Calculations on Ge5SSe3Te in R3m with LDA (remark: doubtful: it includes the strain energy of another functional's geometry) yield a ΔEf of -0.2 eV/atom.
With EAM (force field), we obtain for TaW2Ti in Pm a GH of 93.48 GPa, a modulus of elasticity (Hill average) of 242.9 GPa, an isotropic Poisson ratio (VRH) of 0.299, a polycrystalline P-wave velocity of 4.711 km s⁻¹, a transverse elastic wave velocity in the polycrystal of 2.522 km s⁻¹ and a Debye temperature from elastic constants of 327.1 K.